When VTaS₅ in #6 is calculated with DFT-PBEsol, the shortest distance from S to its first shell of neighbours is 2.200 Å and the longest distance from S to its first shell of neighbours is 2.380 Å.
We ran DFT-PBEsol on Sn₃TiS₆Se₂ in #8 and found that its shortest distance from S to its first shell of neighbours is 2.351 Å and its longest distance from S to its first shell of neighbours is 2.631 Å.
We ran DFT-PBE on Zn8S2Se3Te3 in Pm and found that its shortest distance from S to its first shell of neighbours is 2.366 Å and its longest distance from S to its first shell of neighbours is 2.444 Å.
When Cd₃MgS₂Se₂ in #8 is calculated with DFT-PBEsol, the shortest distance from S to its first shell of neighbours is 2.480 Å and the longest distance from S to its first shell of neighbours is 2.561 Å.